First-principles data

Sr3Ga2 (space group P4/mbm) was studied in DFT-r2SCAN, where its enthalpy of formation equals -0.4 eV per atom.